The (110) surface of Cu2HgSiSe3S [Cm] was studied in r2SCAN meta-GGA, where its E_surf equals 0.38 J/m^2.

monoclinic Co3Si2P4 [P2_1/c, no. 14] was studied in r2SCAN meta-GGA (remark: the magnetic order is undecided), where its net magnetization equals 0.11 μB/atom.

Au6Ge5S9 [P2221] was studied in r2SCAN+rVV10, where its atomic volume equals 22.0 A^3/atom.

Within Boltzmann equation in PET-OMat, on a structure that the potential relaxed and DFT didn't, rhombohedral Li3Hf2Zr2Ni4In3Pb [R3m, no. 160] (temperature: 300) is found to have an average κL at 300 K (MLIP, BTE) of 4.85 W m-1 K-1, a lattice thermal conductivity along the most conductive direction at 300 K from the Boltzmann transport equation with a machine-learned potential of 5.19 W m-1 K-1, a lattice thermal conductivity along the least conductive direction at 300 K (BTE, machine-learned potential) of 4.17 W m-1 K-1, a κL anisotropy (max/min) at 300 K from the phonon BTE with an ML potential of 1.24, a MLIP-BTE average κ_lat at 300 K with no isotope scattering of 4.96 W m-1 K-1 and a mean frequency-normalised phonon linewidth at 300 K from MLIP-based Boltzmann transport of 0.72 %.

The (111) surface of cubic Ba8Au4AsP3 [Pm-3m, no. 221] was studied in r2SCAN+rVV10, where its E_surf equals 0.66 J/m^2.

orthorhombic Ti3Zn4Al5 [Pmmm, no. 47] (spin-orbit: if heavy) was studied in phonons alone in r2SCAN, at 300 K, where its phonon contribution to the electrical resistivity at 300 K at the r2SCAN level, with any spin-orbit coupling (SOC) correction included equals 8.82 uOhm cm and its electron MFP at 300 K (r²SCAN, incl. SOC correction if any) equals 17.6 nm.

rhombohedral CuAlSiO4 [R3, no. 146] was studied in r2SCAN+U, where its elastic shear modulus equals 40 GPa and its E-modulus equals 109 GPa.

Within anisotropic Eliashberg theory in r2SCAN, hexagonal Ti2InN [P6_3/mmc, no. 194] (spin-orbit: if heavy) is found to have an anisotropic Eliashberg Tc (r2SCAN, with any spin-orbit correction) of 1.9 K.